With MACE-MPA-0 (machine-learned potential), we obtain for WMnO4 (No. 63) (remark: not the ground state) a shear modulus (Hill average) of 24.05 GPa, a Young's modulus (Hill average) of 58.85 GPa, a highest zone-centre vibration of the computed cell of 895.9 cm⁻¹, a Poisson's ratio (Hill average) of 0.224, a longitudinal speed of sound in a polycrystal of 3.568 km/s and a transverse speed of sound in a polycrystal of 2.129 km/s.
With TASK, we obtain for Y2SeSF2 (No. 10) (1 + 1 superlattice) a theoretical band gap of 3.83 eV.
Calculations on ZrTl6 (No. 225) with PBEsol yield a volume of 27.2 Å³/atom.
Calculations on MgCu2SnTe4 (No. 111) with PET-MAD-S 1.6 (machine-learned potential) yield a formation energy of -0.39 eV/atom.